Calculated properties

We ran DFT (r2SCAN) on the (20-21) surface of hexagonal ScFe3Si2 (scandium iron silicide) in P6/mmm, No. 191 and found that its work function is 4.04 eV.
We ran r²SCAN+U on orthorhombic B2 Ni5 O10 V1 in Pmc21, No. 26 and found that its energy of formation is -1.84 eV/atom.
When monoclinic BaPt2SnBi intermetallic in P21/m, No. 11 is calculated with the bands' velocities (r²SCAN, with PBEsol's spin-orbit correction), the plasma energy in r2SCAN, with any correction for spin-orbit coupling is 2.91 eV.
We ran DFT (r2SCAN) on the (113) surface of tetragonal Pd5ZnP (palladium zinc phosphide) in P4/mmm, No. 123 and found that its work function is 4.74 eV.
When Fe13Ge3 in Pm-3m is calculated with OFR2, the density is 8.61 g/cm³ and the states at Fermi level is 0.87 per eV per atom.
When tetragonal Mg2 S1 Se1 in P-4m2, No. 115 is calculated with DD-RSH-CAM with spin-orbit coupling, the theoretical excess of the least direct gap over the band gap by DD-RSH-CAM is 0.00 eV.
When tetragonal Al2 Se4 Te1 in I4/m, No. 87 is calculated with AMSET without the carriers' screening of phonons (r²SCAN's bands fitted to HSE06's, with spin-orbit coupling), the share of polar phonons in the pure crystal's scattering of electrons at 300 K is 95 %, the ratio of the best axis's peak power factor with electrons at 300 K by AMSET to the worst axis's at that doping is 2.2, the peak power factor with electrons at 300 K by AMSET along the best axis is 8.9 μW/(cm K²), the conductivity with 10¹⁹ electrons per cm³ at 300 K by AMSET is 31 S/cm and the mobility with 10¹⁹ electrons per cm³ at 300 K by AMSET is 19 cm²/(V s).
When rhombohedral Cr3MoO6 (chromium molybdenum oxide) in R3, No. 146 is calculated with r²SCAN+U, the shear modulus is 103 GPa and the Young's modulus is 268 GPa.
We ran Boltzmann equation in r²SCAN+U on CoPO4 in Cc and found that its share of the lattice thermal conductivity that is tunnelling between modes at 300 K by the Boltzmann equation in r2SCAN+U is 33.98 % and its mean width of the phonons, as a share of their frequency, in r2SCAN+U at 300 K is 7.3 %.
We ran anisotropic Eliashberg theory in r²SCAN on Sc5As2Se4 in C2/m and found that its superconducting temperature by anisotropic Eliashberg theory in r2SCAN is 0.0 K.
When tetragonal Sc2S (scandium sulfide) in P4/nmm, No. 129 is calculated with DFT (r2SCAN), the volume is 20.6 Å³/atom.
We ran phonons alone in r²SCAN, at 300 K on orthorhombic Ge1 Si1 Zr3 in Cmmm, No. 65 and found that its mean free path of electrons at 300 K in r2SCAN, with any correction for spin-orbit coupling is 4.3 nm and its phonon-limited resistivity at 300 K in r2SCAN, with any correction for spin-orbit coupling is 38.81 μΩ cm.